Computed values

We ran RPBE on tellurium diffusion in the Rh lattice (remark: the same calculation in r2SCAN missed its lab check) and found that its energy of substitutional Te relative to the lowest-energy Te configuration there is 0.00 eV and its relative energy of the substitutional Te–vacancy pair on Rh sites, referenced to the most stable Te state there is 1.16 eV.